Crystal	Theory	Remark	Result
PbTiO<sub>3</sub> (100) [Pm-3m]/ThOS (001) [P4/nmm] stack	r2SCAN+rVV10 with HSE06 band edges	-	valence offset (film less substrate) 1.09 eV; conduction offset (film less substrate) 1.95 eV
P63mc ZnO(10-10) on P63/mmc MoTe2(0001)	r2SCAN+rVV10 with HSE06 band edges	-	valence offset (film less substrate) -1.60 eV; conduction offset (film less substrate) -0.28 eV
F-43m SiC(100) on I-42m Cu2CdSiTe4(001)	r2SCAN+rVV10 with HSE06 band edges	-	valence offset (film less substrate) -0.76 eV; conduction offset (film less substrate) 0.33 eV
CdGeAs<sub>2</sub> (110) [I-42d]/CdSnP<sub>2</sub> (110) [I-42d] stack	HSE06	not checked against measurements	valence offset (film less substrate) 0.37 eV; conduction offset (film less substrate) -0.37 eV
RuTe<sub>2</sub> (111) [Pa-3]/MoS<sub>2</sub> (0001) [P6<sub>3</sub>/mmc] stack	r2SCAN+rVV10 with HSE06 band edges	-	valence offset (film less substrate) -0.28 eV; conduction offset (film less substrate) -1.02 eV
F-43m GaAs(110) on P21/m TiS3(001)	r2SCAN+rVV10 with HSE06 band edges	-	valence offset (film less substrate) 0.63 eV; conduction offset (film less substrate) 0.85 eV
F-43m InP(110) on C2/m As2Te3(201)	r2SCAN+rVV10 with HSE06 band edges	-	valence offset (film less substrate) -0.42 eV; conduction offset (film less substrate) 0.29 eV
ZrO<sub>2</sub> (110) [Fm-3m]/Si<sub>2</sub>CN<sub>4</sub> (100) [Aea2] stack	r2SCAN+rVV10 with HSE06 band edges	-	valence offset (film less substrate) -1.09 eV; conduction offset (film less substrate) -1.86 eV
CdS (110) [F-43m]/BeTe (110) [F-43m] stack	r2SCAN+rVV10 with HSE06 band edges	-	valence offset (film less substrate) -1.36 eV
BaMoO<sub>4</sub> (101) [I4<sub>1</sub>/a]/MgF<sub>2</sub> (101) [P4<sub>2</sub>/mnm] stack	r2SCAN+rVV10 with HSE06 band edges	-	valence offset (film less substrate) 1.73 eV; conduction offset (film less substrate) -2.38 eV
R-3 In6WO12(11-20) on R-3 Y6WO12(11-20)	r2SCAN+rVV10 with HSE06 band edges	-	valence offset (film less substrate) -0.34 eV; conduction offset (film less substrate) -1.03 eV
SrMoO<sub>4</sub> (101) [I4<sub>1</sub>/a]/TcP<sub>3</sub> (100) [Pnma] stack	r2SCAN+rVV10 with HSE06 band edges	-	valence offset (film less substrate) -1.42 eV; conduction offset (film less substrate) 2.81 eV
GeSe (100) [Pnma]/CaPtF<sub>6</sub> (10-11) [R-3] stack	r2SCAN+rVV10 with HSE06 band edges	-	valence offset (film less substrate) 3.28 eV; conduction offset (film less substrate) -0.03 eV
R-3m KErTe2(0001) on P-6m2 InSe(0001)	r2SCAN+rVV10 with HSE06 band edges	4f levels left out	valence offset (film less substrate) 1.51 eV; conduction offset (film less substrate) 2.06 eV
AlGaN<sub>2</sub> (100) [Pmc2<sub>1</sub>] [wurtzite (11-20)]/TiO<sub>2</sub> (101) [I4<sub>1</sub>/amd] stack	r2SCAN+rVV10 with HSE06 band edges	-	valence offset (film less substrate) 1.88 eV; conduction offset (film less substrate) 2.68 eV
Ga<sub>2</sub>O<sub>3</sub> (01-12) [R-3c]/LaGaO<sub>3</sub> (110) [Pnma] stack	r2SCAN+rVV10 with HSE06 band edges	-	valence offset (film less substrate) -0.21 eV; conduction offset (film less substrate) -1.08 eV